At the the Wannier-Mott model (on r2SCAN's masses and permittivity) level, orthorhombic Mg2ZnTe3 (Cmc21) (remark: by the Wannier-Mott model) shows a computed exciton binding energy included in the optical gap of 0.05 eV.